DFT results

Crystal  Symmetry  Functional  Result  experiment
monoclinic TeCl  C2/m, #12  diffusion Monte Carlo on cohesion (with LDA's fixed nodes, against r²SCAN+rVV10)  diffusion Monte Carlo correction to the cohesive energy -0.20 eV/atom  -
tetragonal CuGaSnSe4  I-4, #82  HSE06  calculated E_gap 1.42 eV  CuGaSnSe4 (tetragonal): band gap 1.42 eV
murchisite (Cr5S6)  -  r2SCAN  formation energy per atom -0.98 eV/atom  -
monoclinic potassium tetraoxotechnetate(VII) (KTcO4)  P21/c, #14  r²SCAN+rVV10  elastic shear modulus 6 GPa; modulus of elasticity 17 GPa  -